Simulation summary

PBEsol+DMFT predicts that Fe5 Mn1 Ni6 (#8) has a largest lasting magnetic moment of any d shell in the paramagnetic regime of 2.969 μB and a largest unscreened (instantaneous) d-shell local moment of 3.288 μB.
PBEsol+DMFT gives a neutral molybdenum self-interstitial in Mo2 Te8 V1 W1 (#187) (supercell of 36 atoms) a largest lasting magnetic moment of any d shell in the paramagnetic regime of 0.131 μB and a largest unscreened (instantaneous) d-shell local moment of 1.861 μB.
PBEsol+DMFT gives neutral antisite titanium on the vanadium sublattice in Hf2 S10 Ti1 V2 (#164) (supercell of 45 atoms) a largest lasting magnetic moment of any d shell in the paramagnetic regime of 0.931 μB and a largest unscreened (instantaneous) d-shell local moment of 1.931 μB.
PBEsol+DMFT gives FeNiTi2O6 (R3) a largest lasting magnetic moment of any d shell in the paramagnetic regime of 3.805 μB and a largest unscreened (instantaneous) d-shell local moment of 3.834 μB.
PBEsol+DMFT predicts that Se4 Ta1 Ti1 (#2) has a largest lasting magnetic moment of any d shell in the paramagnetic regime of 0.150 μB, a largest unscreened (instantaneous) d-shell local moment of 1.512 μB and a quasiparticle mass enhancement of 1.091.
PBEsol+DMFT predicts that the (110) surface of Sc5RhGa4 (P4/mmm) (4.7 Å film) has a largest lasting magnetic moment of any d shell in the paramagnetic regime of 0.017 μB, a largest unscreened (instantaneous) d-shell local moment of 1.196 μB and a quasiparticle mass enhancement of 1.002.
PBEsol+DMFT predicts that neutral antisite palladium on the arsenic sublattice (site 2 of 3) in As4 Ca2 Mn1 Pd3 (#115) (supercell of 30 atoms) has a largest lasting magnetic moment of any d shell in the paramagnetic regime of 3.665 μB and a largest unscreened (instantaneous) d-shell local moment of 3.796 μB.
PBEsol+DMFT gives a neutral Te vacancy (next to 1 Sn and 3 V) in V3CrSnTe8 (R3m) (26-atom cell) a largest lasting magnetic moment of any d shell in the paramagnetic regime of 3.506 μB and a largest unscreened (instantaneous) d-shell local moment of 3.697 μB.
PBEsol+DMFT predicts that a cobalt substitutional on ruthenium in Ni7 Ru1 (#225) (1/4 substitution) has a largest lasting magnetic moment of any d shell in the paramagnetic regime of 1.455 μB and a largest unscreened (instantaneous) d-shell local moment of 1.789 μB.
PBEsol+DMFT gives Hf2MoPt (Fm-3m) a largest lasting magnetic moment of any d shell in the paramagnetic regime of 0.000 μB and a largest unscreened (instantaneous) d-shell local moment of 1.640 μB.
PBEsol+DMFT predicts that a manganese substitutional on scandium (14-fold site) in Ge3 Sc5 (#69) (1/20 substitution) has a largest lasting magnetic moment of any d shell in the paramagnetic regime of 3.495 μB and a largest unscreened (instantaneous) d-shell local moment of 3.640 μB.
PBEsol+DMFT gives the (110) face of Co2 Nb1 Sc1 (#123) (6.4 Å thick) a largest lasting magnetic moment of any d shell in the paramagnetic regime of 0.359 μB, a largest unscreened (instantaneous) d-shell local moment of 1.786 μB and a quasiparticle mass enhancement of 1.404.
PBEsol+DMFT gives a (100)-cut slab of Ni4 Pd1 (~7 Å slab cut parallel to {211} of the cubic parent structure, with Fe occupying the outermost Ni sites) a largest lasting magnetic moment of any d shell in the paramagnetic regime of 2.848 μB and a largest unscreened (instantaneous) d-shell local moment of 2.967 μB.
PBEsol+DMFT gives a (101)-cut slab of Hg1 Ti1 (≈14-Å-thick layer) a largest lasting magnetic moment of any d shell in the paramagnetic regime of 0.838 μB, a largest unscreened (instantaneous) d-shell local moment of 1.903 μB and a quasiparticle mass enhancement of 1.688.
PBEsol+DMFT gives a neutral hydrogen vacancy defect (site 2 of 3) in MnC₆N₆H₈O₂ (#12) (supercell of 46 atoms) a largest lasting magnetic moment of any d shell in the paramagnetic regime of 4.788 μB and a largest unscreened (instantaneous) d-shell local moment of 4.809 μB.
PBEsol+DMFT gives Co2 Y1 Zr1 (#123) a largest lasting magnetic moment of any d shell in the paramagnetic regime of 0.464 μB and a largest unscreened (instantaneous) d-shell local moment of 1.503 μB.
PBEsol+DMFT predicts that hexagonal ZnTiO₃ has a largest lasting magnetic moment of any d shell in the paramagnetic regime of 0.016 μB and a largest unscreened (instantaneous) d-shell local moment of 1.172 μB.
PBEsol+DMFT predicts that Co7 Ni1 Ru4 (#156) has a largest lasting magnetic moment of any d shell in the paramagnetic regime of 0.909 μB and a largest unscreened (instantaneous) d-shell local moment of 1.661 μB.
PBEsol+DMFT gives the (010) surface of Sc2MnNiO6 (P21/c) (10.7 Å film) (remark: not the ground state) a largest lasting magnetic moment of any d shell in the paramagnetic regime of 2.930 μB and a largest unscreened (instantaneous) d-shell local moment of 3.122 μB.
PBEsol+DMFT predicts that C4 Si1 Ti1 W2 (#156) has a largest lasting magnetic moment of any d shell in the paramagnetic regime of 0.096 μB and a largest unscreened (instantaneous) d-shell local moment of 1.481 μB.
PBEsol+DMFT predicts that Cr1 Ga1 Se3 (#11) has a largest lasting magnetic moment of any d shell in the paramagnetic regime of 3.240 μB and a largest unscreened (instantaneous) d-shell local moment of 3.440 μB.
PBEsol+DMFT gives a neutral molybdenum self-interstitial in Mo2 Re1 Te8 V1 (#44) (supercell of 24 atoms) a largest lasting magnetic moment of any d shell in the paramagnetic regime of 0.978 μB and a largest unscreened (instantaneous) d-shell local moment of 2.091 μB.
PBEsol+DMFT predicts that the (110) face of Fe1 Ir1 Ti2 (#225) (4.3 Å thick) has a largest lasting magnetic moment of any d shell in the paramagnetic regime of 0.276 μB, a largest unscreened (instantaneous) d-shell local moment of 1.833 μB and a quasiparticle mass enhancement of 1.260.
PBEsol+DMFT predicts that a neutral Cu vacancy (site 1 of 2) in Zr4FeCu3 (P4/mmm) (32-atom cell) has a largest lasting magnetic moment of any d shell in the paramagnetic regime of 0.701 μB and a largest unscreened (instantaneous) d-shell local moment of 1.844 μB.